First-principles data

K2CaCd2Te4 [C2/m] by SOGGA11 → E_form -0.99 eV atom⁻¹
tetragonal ordered ZnS0.2Se0.8 [No. 139] by r2SCAN → E_form -0.55 eV atom⁻¹
orthorhombic Cd4SnS3Se2 [No. 44] by PBEsol → E_form -0.51 eV atom⁻¹
monoclinic GdLaON [No. 10] by PBEsol → E_form -2.31 eV atom⁻¹
orthorhombic GaVO4 [No. 63] by AM05 (remark: doubtful: it includes the strain energy of another functional's geometry) → E_form -2.23 eV atom⁻¹
cubic KVCl6 [No. 216] by AM05 → E_form -1.21 eV atom⁻¹
rhombohedral GaGeSb2 [No. 166] by r2SCAN → E_form 0.13 eV atom⁻¹
Cd2SeTe [P4/mmm] by vdW-DF2 → E_form -0.39 eV atom⁻¹